Calculated properties

- Au$_4$InSn$_2$ [No. 55], Zn dopant on an In site, 1 of 4 replaced: r²SCAN+rVV10 substitution energy 0.4 eV
- Nb$_5$Pt$_4$Cu [No. 123], neutral Pt-on-Cu antisite, 40-atom supercell, elemental reference states: optB86b-vdW (remark: doubtful: it includes the strain energy of another functional's geometry) defect formation enthalpy ΔH$_f$ -1.5 eV